We ran rVV10 on Sr2SCl2 (space group P-3m1) (remark: doubtful: it relaxed to a cell whose proportions differ from the given one's by over 8%) and found that its electron effective mass m* is 0.58 m₀.

When Na3VS2Se2 (space group Cmm2) is calculated with vdW-DF2, the electron effective mass m* is 2.95 m₀.